Simulation summary

According to LAK on r²SCAN geometries, an O atom (bonded to 2 Ga and 1 Zn; 2.88 Å from the defect) at interstitial H (charge -1; as H on metal; nearest metals In at 2.1 Å, In at 2.1 Å, Zn at 2.7 Å, Ga at 2.7 Å and In at 2.7 Å) in amorphous InGaZnO4 (remark: such values missed their lab check; a learned potential made the glass; usually not the lowest form at this charge) has a quadrupole coupling C_Q of ¹⁷O of 3.54 MHz.
At the r²SCAN with semicore states level, an O atom (bonded to 2 In and 1 Zn at 1.89 to 2.07 Å) in non-crystalline In–Ga–Zn oxide with [In]:[Ga]:[Zn] = 4:2:3 (sample 3, generated by quenching, no defect introduced) (remark: such values missed their lab check; a learned potential made the glass) shows a quadrupole coupling C_Q of ¹⁷O of 5.29 MHz.